First-principles data

homogeneous gas-phase silylation step RuF5 + SiH4 → Ru(SiH3)F4 + HF
functional: ωB97M-V//ωB97X-D3(BJ)
remark: not checked against measurements; spin-contaminated; a species has a lower, rearranged form; a species is a high-lying doublet, not what would really form
enthalpy of reaction at 298 K: -120.1 kJ mol⁻¹
ΔG_r at 1 bar and 100 °C: -127.7 kJ mol⁻¹
ΔG_r at 1 bar and 200 °C: -129.4 kJ mol⁻¹
ΔG_r at 1 bar and 300 °C: -131.3 kJ mol⁻¹
ΔG_r at 1 bar and 400 °C: -133.2 kJ mol⁻¹

wurtzite-type ZnO with lithium substituted on 4.17% and indium on 4.17% of the cation sites, stress-free, Zn44Li2In2O48 SQS supercell, one configuration, monodomain
functional: r2SCAN+rVV10
remark: not checked against measurements
C11: 199 GPa
C12: 125 GPa
C13: 111 GPa
C33: 203 GPa
C44: 35 GPa

BuSH adsorbed on TiN(111), with a full layer of O in the places of the next N, and H on one O in three, associative (non-dissociative) adsorption at 1.08 nm⁻²
functional: r2SCAN+rVV10
remark: not checked against measurements; an idealized termination
adsorption energy E_ads (negative = exothermic): -0.87 eV

otherwise clean Si(001)-(2×1) with one subsurface Ge atom directly below the reaction site, reaction Cl* + H* → HCl(g) (recombinative desorption) at neighbouring atoms of two dimers in one row (Si-Cl and Si-H), in-plane supercell area 2.36 nm²
functional: rev-vdW-DF2//r2SCAN+rVV10
remark: r2SCAN+rVV10 missed its lab check on barriers; no saddle was found
activation energy barrier (E_a): 2.35 eV

solid In(C13H20N2O2)Cl (C13H20N2O2 has SMILES CC([O-])=CC(C)=NCCCN=C(C)C=C(C)[O-]), molecular solid crystallizing in P-1, primitive cell containing 4 formula units
functional: rev-vdW-DF2
minimum intermolecular In–C distance: 3.56 Å

a free-standing (100) film of 6 cation layers cut from antipolar orthorhombic (Pbca) Hf0.5Zr0.5O2, indexed on a 10.0 × 5.2 × 5.1 Å cell, Hf and Zr in alternate planes, with 1 × (O replaced by 2 F) on each face per 27 Å² cell
functional: r2SCAN+rVV10
remark: the same calculation in HSE06 missed its lab check; the k-mesh can miss a band edge
bulk-referenced ionization potential (average of the two surfaces): 9.02 eV

bare Cu(111), Mo atom (bonded to O and 4 Cl, and to Cu of the surface) of intact adsorbed MoOCl4, coverage 1.14 per nm²
functional: r2SCAN+rVV10
remark: at best metastable, as a reacted form is lower
molybdenum–oxygen bond length: 1.65 Å
length of the shortest molybdenum–chlorine bond: 2.41 Å
d_max(Mo–Cl): 2.44 Å
Mo–Cu(surf) bond length: 3.08 Å
z coordinate relative to the highest non-hydrogen atom of the slab without adsorbate: 2.9 Å

amorphous In2O3, In atom (bonded to 5 O; 3.75 Å from the defect) at an O vacancy holding one H (charge -1; as H on metal; the missing O was bonded to 3 In; nearest metals In at 1.8 Å, In at 1.9 Å, In at 2.2 Å, In at 3.5 Å and In at 3.5 Å)
functional: r2SCAN
remark: not checked against measurements; a learned potential made the glass; it may ionize in a larger cell; metals trap two of the electrons, and in HSE06 such forms are almost never as stable as charge +1; without the cell's charged background, about 0.2 eV higher per unit of positive charge; with the core hole its sign may differ
initial-state In 1s core-level binding energy shift relative to the In average in the defect-free film: 0.27 eV
initial-state In 1s core-level shift (CLS) from the same atom's binding energy in the pristine structure: -0.12 eV